Formula  System  Functional  Remark  Result
Cl substituting for Al at the metastable form of the coincidence interface of NiAl(110) with N-terminated wurtzite AlN(000-1)  lowest-energy site, one solute atom per 0.93 nm², 8:11 surface unit cell match, twist angle 12.4°, AlN strain 3.7% and -2.7%  r2SCAN  an idealized interface, with no sites tried inside the AlN; the clean interface may be only metastable  r_min(Cl–Ni) measured from the solute 2.26 Å; r_min(Cl–Al) measured from the solute 2.75 Å; r_min(Cl–N) measured from the solute 3.01 Å; q_Bader of the Cl solute -0.67 e; V_Vor(Cl solute) 17.0 Å^3
Cl-for-Ni substitution at the coincidence-site-lattice interface of NiAl(110) with O-terminated α-quartz SiO2(0001)  lowest-energy site, one solute atom per 1.74 nm², 15:8 surface unit cell match, twist angle 30°, SiO2 strain 2.9% and 0.8%  r2SCAN  an idealized interface, with no sites tried inside the SiO2; the partner has distorted  r_min(Cl–Ni) measured from the solute 2.25 Å; r_min(Cl–Al) measured from the solute 2.39 Å; r_min(Cl–O) measured from the solute 2.86 Å; q_Bader of the Cl solute -0.78 e; V_Vor(Cl solute) 19.2 Å^3
Cl substituting for Al at the Σ3 (112)[1-10] symmetric tilt grain boundary in CsCl-type NiAl  most stable site, one solute atom per 0.80 nm²  r2SCAN  -  r_min(Cl–Ni) measured from the solute 2.32 Å; r_min(Cl–Al) measured from the solute 2.51 Å; q_Bader of the Cl solute -0.82 e; V_Vor(Cl solute) 13.1 Å^3